formula  space group  system  theory  remark  Rh 3d core-level binding energy shift relative to interstitial Rh in charge state -1 [eV]
wurtzite GaN  P63mc  interstitial Rh, charge +3, atom: Rh with 6 N at 2.15 to 2.21 Å and 6 Ga at 2.32 to 2.76 Å, part of the defect  PBEsol ΔSCF on r2SCAN geometries  such values missed their lab check, which had only other elements; less sure, as charge may have moved towards the hole  4.92